| Formula | Symmetry | Case | Theory | Remark | Result | observed |
|---|---|---|---|---|---|---|
| Cs3As5O9 | P31m | - | LDA | - | CBM effective mass 0.59 mₑ | - |
| Pt2GeSi | P21/m | - | MACE-MPA-0 (machine-learned potential) | - | volume per atom 15.9 A^3/atom | - |
| rock-salt BaS | Fm-3m | at 0.5 GPa | r2SCAN | - | cell length a 6.399 Å; mass per unit volume 4.295 g/cc; avg. NN distance rNN 3.199 Å; shortest S–X distance (X in the first shell) 3.199 Å; largest S–ligand distance in the first coordination shell 3.199 Å; ΔV/V0 -1.067 % | BaS (cubic, Fm-3m) at ambient pressure: density 4.3 g/cm³ (293 K); BaS (face-centered cubic, Fm-3m) at ambient pressure: a = 6.37 Å |
| RbLiTa₂O₆ | Amm2 | - | revPBE | - | calculated energy gap 2.56 eV | - |
| In₂SeS | - | two-dimensional crystal | PBE | doubtful | hole effective mass (harmonic mean over directions) 3.498 mₑ | - |
| HfZr₂TiN₄ | Imm2 | (001) in-plane biaxial strain of +1.5% | PBE | - | largest Ti–ligand distance in the first coordination shell 2.249 Å; strain perpendicular to the (001) plane -0.789 % | - |
| Mo₂Ta₃N₅ | R-3m | at 20 GPa | r2SCAN | - | volume per atom 9.9 A^3/atom | - |
| Mg₂Zn₃STe₄ | Cm | - | PBE | - | average of the 4 shortest interatomic distances from the Zn site 2.633 Å | - |
| w-boron nitride | P6₃mc | - | PBEsol | - | total (electronic + ionic) dielectric constant 6.8 | BN (phase not stated): static permittivity 7.1 (298 K, from infrared measurement) |
| Sr2BiTaO6 | Amm2 | at 1.5 GPa | PBEsol | doubtful | cell parameter along the c axis 6.399 Å; largest Bi–ligand distance in the first coordination shell 2.331 Å | - |
| K₂BaMgP₂O₈ | P-3m1 | - | PBEsol | - | volume per atom 13.1 A^3/atom | - |
| Ag5Cl3I2 | Immm | +2% biaxial strain in the (001) plane | HSE06@PBE | - | calculated minimum direct band gap 1.822 eV | - |
| alpha-SnS | Pnma | +1.2% biaxial strain in the (100) plane | LDA | - | E_strain 1.921 meV atom⁻¹; ⟨σ∥⟩ (tension positive) 1.079 GPa | - |
| ZrCuSiAs | P4/nmm | (001) in-plane biaxial strain of -2% | r2SCAN | - | cell length a 3.578 Å; cell parameter along the c axis 9.901 Å; mass per unit volume 6.755 g/cc; avg. NN distance rNN 2.565 Å; shortest Cu–X distance (X in the first shell) 2.497 Å; largest Cu–ligand distance in the first coordination shell 2.530 Å | unstrained ZrCuSiAs (ZrCuSiAs type, P4/nmm): a = 3.674, c = 9.571 Å |
| Zn₂HgS₂Se | P3m1 | - | PBEsol | doubtful: the gap is so narrow that the bands may be crossed or inverted | calculated minimum direct band gap 0.036 eV | - |
| niobium phosphide | I4₁md | ε_biax = -3% in the (001) plane, all other strains zero | PBEsol | - | avg. NN distance rNN 2.466 Å; shortest P–X distance (X in the first shell) 2.466 Å; largest P–ligand distance in the first coordination shell 2.471 Å | - |